HSE06 on r²SCAN geometries run on P63mc GaN containing 2.7×10²¹ cm⁻³ of Hf_Ga substitutional defects (6.25% of Ga sites), periodic dopants in the neutral charge state, lattice vectors of the r2SCAN-relaxed undoped host, spin-orbit effects omitted (remark: not checked against measurements) finished: first moment of the second-lowest Hf d-derived conduction-band level, measured from the VBM = 5.40 eV, lowest energy of the second-lowest Hf d-like level lying in the conduction band, measured from the valence-band maximum = 5.03 eV, top of the second-lowest Hf d-derived conduction-band level, measured from the valence band maximum = 5.57 eV, electron filling of the second-lowest Hf d-derived level in the conduction band = 0.0 %, on-site Hf contribution to the second-lowest Hf d state in the conduction band = 48 %